Sr3Cu2Sn4 (#12), (110) surface plane, 8.5 Å film / r²SCAN / near-Fermi-level density of states (DOS, window half-width ≈ 0.2 eV): 0.616 states/eV per atom
Sc2Pt2Ga (#71), (100) surface plane, 8.5 Å film / r2SCAN+SOC / near-Fermi-level density of states (DOS, window half-width ≈ 0.2 eV): 0.652 states/eV per atom
Mo8Cr (#139) / r²SCAN / near-Fermi-level density of states (DOS, window half-width ≈ 0.2 eV): 0.570 states/eV per atom
MgLaCu2 (P63/mmc), (10-10) surface, 4.0 Å film / GGA-PBEsol (remark: doubtful) / near-Fermi-level density of states (DOS, window half-width ≈ 0.2 eV): 1.028 states/eV per atom
Ti5WGe2Si2 (#65), (010) surface plane, 8.7 Å film / HSE / near-Fermi-level density of states (DOS, window half-width ≈ 0.2 eV): 0.526 states/eV per atom
MoAl4 (#87), (101) surface plane, 12.4 Å film / GGA-PBEsol / near-Fermi-level density of states (DOS, window half-width ≈ 0.2 eV): 0.543 states/eV per atom
TiRh2Sn (#139), (100) surface plane, 6.1 Å film / HSE / near-Fermi-level density of states (DOS, window half-width ≈ 0.2 eV): 0.430 states/eV per atom
CaHfIr (#129) / r2SCAN+SOC / near-Fermi-level density of states (DOS, window half-width ≈ 0.2 eV): 1.062 states/eV per atom
Ta2W4Mo (#8), (010) surface plane, 4.5 Å film / r2SCAN+SOC / near-Fermi-level density of states (DOS, window half-width ≈ 0.2 eV): 0.984 states/eV per atom
SrCuRhSb2 (#129), (100) surface plane, 6.8 Å film / v2-sregTM / near-Fermi-level density of states (DOS, window half-width ≈ 0.2 eV): 0.559 states/eV per atom
Pd5Zn (#189) / GGA-PBEsol / near-Fermi-level density of states (DOS, window half-width ≈ 0.2 eV): 1.410 states/eV per atom / Hill-averaged shear modulus G_H: 51.95 GPa / VRH Young's modulus: 142.8 GPa / C11: 268.3 GPa / C12: 162.0 GPa / C13: 141.5 GPa
RhAg8 (I4/mmm), (001) surface, 8.1 Å film / N12 (remark: doubtful) / near-Fermi-level density of states (DOS, window half-width ≈ 0.2 eV): 0.326 states/eV per atom
LaScPt2Ge2 (#164), (10-10) surface plane, 15.1 Å film / GGA-PBEsol / near-Fermi-level density of states (DOS, window half-width ≈ 0.2 eV): 0.543 states/eV per atom
YCu2Si2 (#139) / r²SCAN / near-Fermi-level density of states (DOS, window half-width ≈ 0.2 eV): 0.223 states/eV per atom
ZrPd7As2 (#139), (100) surface plane, 6.1 Å film / r2SCAN+D3(BJ)-ATM / near-Fermi-level density of states (DOS, window half-width ≈ 0.2 eV): 0.584 states/eV per atom
WMoSi2 (P4mm), (110) surface, 13.4 Å film / GGA-PBEsol / near-Fermi-level density of states (DOS, window half-width ≈ 0.2 eV): 0.450 states/eV per atom